| crystal | space group | case | method | remark | ⁷³Ge Fermi contact hyperfine interaction [MHz] | uniaxial part (A∥ − A_iso)/2 of the Ge-73 hyperfine tensor [MHz] |
|---|---|---|---|---|---|---|
| diamond-cubic germanium | - | substitutional C next to interstitial H (C_{Ge}–Hᵢ), at the measured lattice, charge 0, spin 1/2, about C3v symmetry, nucleus: Ge with 4 Ge at 2.44 to 2.45 Å, 7.74 Å from the atom with the most spin, mean of 3 alike | PBEsol on HSE06 geometries | the isotropic part lacks core polarization | -5.14 | -0.47 |
| rutile GeO2 | P42/mnm | Sb on Ge's site next to a vacancy of Ge, charge -2, spin 1/2, about C1 symmetry, nucleus: Ge with 6 O at 1.87 to 1.94 Å, 3.27 Å from the atom with the most spin | PBEsol on HSE06 geometries | the isotropic part lacks core polarization | 1.71 | -0.06 |